DFT results

Q: What does r2SCAN give for a Zn atom (bonded to 4 O; 3.82 Å from the defect) at an O vacancy holding two H (charge 0; as two H on metals; the missing O was bonded to 2 In and 2 Zn; nearest metals Zn at 1.9 Å, Zn at 2.3 Å, In at 2.4 Å, In at 2.6 Å and Zn at 2.7 Å) in amorphous In-Zn-O with In:Zn = 1:3 (remark: such values missed their lab check; a learned potential made the glass; includes a lasting rearrangement of the glass)?
A: The nuclear quadrupole coupling constant C_Q of ⁶⁷Zn is 16.5 MHz and the asymmetry parameter of the nuclear quadrupole interaction is 0.48.

Task: estimate the LAK on r2SCAN geometries result for a Zn atom (bonded to 4 O at 1.94 to 2.02 Å) in low-density amorphous InGaZnO₄ (5.53 g/cm³) (defect-free, quenched sample 4) (remark: such values missed their lab check; a learned potential made the glass).
Answer: nuclear quadrupole coupling constant C_Q of ⁶⁷Zn 19.5 MHz

Task: estimate the r2SCAN result for a Zn atom (bonded to 4 O; 3.71 Å from the defect) at an O vacancy (charge 0; the missing O was bonded to 4 Zn; nearest metals Zn at 1.7 Å, Zn at 1.9 Å, Zn at 2.1 Å, Zn at 2.8 Å and Zn at 2.9 Å) in amorphous In-Zn-O with In:Zn = 1:5 (remark: such values missed their lab check; a learned potential made the glass; it may ionize in a larger cell; the sign means little, as η is near 1).
Answer: nuclear quadrupole coupling constant C_Q of ⁶⁷Zn -10.7 MHz and asymmetry parameter of the nuclear quadrupole interaction 0.95

Q: What does HSE06 on r2SCAN geometries give for a Zn atom (bonded to 4 O; 3.37 Å from the defect) at an O vacancy holding one H (charge -1; as H on metal; the missing O was bonded to 3 In; nearest metals In at 1.8 Å, In at 1.9 Å, In at 2.1 Å, Ga at 3.5 Å and In at 3.7 Å) in a-InGaZnO (In:Ga:Zn = 3:1:1) (remark: such values missed their lab check; a learned potential made the glass; it may ionize in a larger cell; metals trap two of the electrons, and in HSE06 such forms are almost never as stable as charge +1)?
A: The nuclear quadrupole coupling constant C_Q of ⁶⁷Zn is -12.4 MHz.

Q: What does r2SCAN with semicore states give for a Zn atom (bonded to 4 O at 1.91 to 2.05 Å) in amorphous In-Ga-Zn oxide (In:Ga:Zn = 1:1:2) (defect-free, quenched sample 6) (remark: such values missed their lab check; a learned potential made the glass)?
A: The nuclear quadrupole coupling constant C_Q of ⁶⁷Zn is -18.2 MHz.

Q: What does r2SCAN give for a Zn atom (bonded to 4 O; 3.89 Å from the defect) at an O vacancy (charge 0; the missing O was bonded to 2 In, 1 Ga and 1 Zn; nearest metals In at 1.6 Å, In at 2.0 Å, Zn at 2.5 Å, Ga at 2.8 Å and Zn at 3.6 Å) in a-InGaZnO (In:Ga:Zn = 5:1:3) (remark: such values missed their lab check; a learned potential made the glass)?
A: The nuclear quadrupole coupling constant C_Q of ⁶⁷Zn is 16.3 MHz and the asymmetry parameter of the nuclear quadrupole interaction is 0.83.

Q: What does LAK on r2SCAN geometries give for a Zn atom (bonded to 4 O; 3.51 Å from the defect) at interstitial H (charge -1; as H on metal; nearest metals Zn at 1.6 Å, Zn at 1.8 Å, In at 2.9 Å, Zn at 3.0 Å and In at 3.3 Å) in amorphous In-Ga-Zn oxide (In:Ga:Zn = 1:1:4) (remark: such values missed their lab check; a learned potential made the glass; usually not the lowest form at this charge)?
A: The nuclear quadrupole coupling constant C_Q of ⁶⁷Zn is 20.2 MHz.

Q: What does LAK on r2SCAN geometries give for a Zn atom (bonded to 4 O; 3.55 Å from the defect) at an O vacancy (charge +2; the missing O was bonded to 2 In and 1 Zn; nearest metals Zn at 2.1 Å, In at 2.2 Å, In at 2.3 Å, In at 3.3 Å and Zn at 3.5 Å) in a-InGaZnO (In:Ga:Zn = 2:1:3) (remark: such values missed their lab check; a learned potential made the glass)?
A: The nuclear quadrupole coupling constant C_Q of ⁶⁷Zn is 24.1 MHz.

Q: What does HSE06 on r2SCAN geometries give for a Zn atom (bonded to 4 O; 3.79 Å from the defect) at an O vacancy (charge 0; the missing O was bonded to 1 Ga and 2 Zn; nearest metals Ga at 1.6 Å, Zn at 1.6 Å, Zn at 1.7 Å, Zn at 3.2 Å and Ga at 3.3 Å) in amorphous Ga-Zn oxide (Ga:Zn = 1:5) (remark: such values missed their lab check; a learned potential made the glass)?
A: The nuclear quadrupole coupling constant C_Q of ⁶⁷Zn is -6.5 MHz.

Q: What does HSE06 on r2SCAN geometries give for a Zn atom (bonded to 4 O; 2.73 Å from the defect) at interstitial H (charge -1; as a hydroxyl; nearest metals Ga at 2.4 Å, Zn at 2.5 Å, Zn at 2.5 Å, Zn at 2.7 Å and Ga at 2.7 Å) in amorphous In-Ga-Zn oxide (In:Ga:Zn = 1:3:2) (remark: such values missed their lab check; a learned potential made the glass; metals trap two of the electrons, and in HSE06 such forms are almost never as stable as charge +1; includes a lasting rearrangement of the glass)?
A: The nuclear quadrupole coupling constant C_Q of ⁶⁷Zn is -34.9 MHz.

Task: estimate the LAK on r2SCAN geometries result for a Zn atom (bonded to 4 O; 3.76 Å from the defect) (the higher in coupling of 2 such) at an O vacancy (charge 0; the missing O was bonded to 1 In, 1 Ga and 2 Zn; nearest metals Ga at 1.7 Å, Zn at 1.7 Å, Zn at 1.9 Å, In at 2.8 Å and Ga at 3.5 Å) in a-InGaZnO (In:Ga:Zn = 1:3:6) (remark: such values missed their lab check; a learned potential made the glass).
Answer: nuclear quadrupole coupling constant C_Q of ⁶⁷Zn 18.2 MHz

Q: What does HSE06 on r2SCAN geometries give for a Zn atom (bonded to 4 O; 2.66 Å from the defect) at an O vacancy holding one H (charge -1; as H on metal; the missing O was bonded to 2 In and 1 Ga; nearest metals Ga at 1.7 Å, In at 2.1 Å, Zn at 2.7 Å, In at 3.4 Å and Zn at 3.5 Å) in a-InGaZnO (In:Ga:Zn = 4:2:3) (remark: such values missed their lab check; a learned potential made the glass; it may ionize in a larger cell; metals trap two of the electrons, and in HSE06 such forms are almost never as stable as charge +1; includes a lasting rearrangement of the glass)?
A: The nuclear quadrupole coupling constant C_Q of ⁶⁷Zn is 24.2 MHz.

Q: What does r2SCAN give for a Zn atom (bonded to 3 O and 1 H; to 4 O without the defect; 2.18 Å from the defect) at an O vacancy holding one H (charge +1; as H on metal; the missing O was bonded to 3 In and 1 Zn; nearest metals In at 2.0 Å, In at 2.2 Å, Zn at 2.3 Å, In at 2.4 Å and Zn at 3.2 Å) in amorphous In-Ga-Zn oxide (In:Ga:Zn = 4:1:1) (remark: such values missed their lab check; a learned potential made the glass)?
A: The nuclear quadrupole coupling constant C_Q of ⁶⁷Zn is 37.6 MHz and the asymmetry parameter of the nuclear quadrupole interaction is 0.87.

Task: estimate the HSE06 on r2SCAN geometries result for a Zn atom (neighbours O at 1.96, 1.97 and 2.14 Å; H at 1.63 Å; nearest metal Zn at 2.90 Å; 1.63 Å from the defect) at interstitial H (charge -1; as H on metal; nearest metals Zn at 1.6 Å, Zn at 1.8 Å, In at 2.6 Å, In at 2.8 Å and Zn at 3.2 Å) in amorphous In-Zn-O with In:Zn = 1:1 (remark: such values missed their lab check; a learned potential made the glass; usually not the lowest form at this charge; includes a lasting rearrangement of the glass).
Answer: nuclear quadrupole coupling constant C_Q of ⁶⁷Zn 23.1 MHz and asymmetry parameter of the nuclear quadrupole interaction 0.30

Q: What does LAK on r2SCAN geometries give for a Zn atom (bonded to 4 O at 1.87 to 2.26 Å) in a-InGaZnO (In:Ga:Zn = 1:2:1) (defect-free, quenched sample 4) (remark: such values missed their lab check; a learned potential made the glass)?
A: The nuclear quadrupole coupling constant C_Q of ⁶⁷Zn is 40.3 MHz.

Task: estimate the r2SCAN with semicore states result for a Zn atom (bonded to 4 O at 1.93 to 2.10 Å) in a-InGaZnO (In:Ga:Zn = 5:1:6) (defect-free, quenched sample 4) (remark: such values missed their lab check; a learned potential made the glass).
Answer: nuclear quadrupole coupling constant C_Q of ⁶⁷Zn 18.7 MHz

Task: estimate the r2SCAN result for a Zn atom (bonded to 3 O and 1 H; to 4 O without the defect; 1.71 Å from the defect) at an O vacancy holding one H (charge +1; as H on metal; the missing O was bonded to 1 In, 1 Ga and 2 Zn; nearest metals Zn at 2.0 Å, Zn at 2.0 Å, Ga at 2.2 Å, In at 2.9 Å and Zn at 3.1 Å) in amorphous In-Ga-Zn oxide (In:Ga:Zn = 2:1:2) (remark: such values missed their lab check; a learned potential made the glass; includes a lasting rearrangement of the glass).
Answer: nuclear quadrupole coupling constant C_Q of ⁶⁷Zn -10.5 MHz and asymmetry parameter of the nuclear quadrupole interaction 0.48

Q: What does HSE06 on r2SCAN geometries give for a Zn atom (bonded to 4 O at 1.88 to 2.10 Å) in amorphous Ga-Zn-O with Ga:Zn = 1:1 (defect-free, quenched sample 1) (remark: such values missed their lab check; a learned potential made the glass)?
A: The nuclear quadrupole coupling constant C_Q of ⁶⁷Zn is -24.6 MHz.

Q: What does HSE06 on r2SCAN geometries give for a Zn atom (neighbours O at 1.82, 1.91, 1.99 and 2.25 Å; nearest metal Zn at 2.88 Å; 2.77 Å from the defect) at interstitial H (charge +1; as a hydroxyl; nearest metals Zn at 2.6 Å, In at 2.7 Å, Zn at 2.8 Å, In at 2.9 Å and In at 3.2 Å) in amorphous In-Zn oxide (In:Zn = 5:1) (remark: such values missed their lab check; a learned potential made the glass)?
A: The nuclear quadrupole coupling constant C_Q of ⁶⁷Zn is -40.7 MHz and the asymmetry parameter of the nuclear quadrupole interaction is 0.80.

Q: What does r2SCAN give for a Zn atom (bonded to 4 O at 1.94 to 2.07 Å) in amorphous In-Ga-Zn oxide (In:Ga:Zn = 3:1:2) (defect-free, quenched sample 6) (remark: such values missed their lab check; a learned potential made the glass)?
A: The nuclear quadrupole coupling constant C_Q of ⁶⁷Zn is -15.4 MHz and the asymmetry parameter of the nuclear quadrupole interaction is 0.84.

Q: What does HSE06 on r2SCAN geometries give for a Zn atom (bonded to 4 O at 1.92 to 2.01 Å) in a-InGaZnO (In:Ga:Zn = 2:1:1) (defect-free, quenched sample 3) (remark: such values missed their lab check; a learned potential made the glass)?
A: The nuclear quadrupole coupling constant C_Q of ⁶⁷Zn is 26.9 MHz.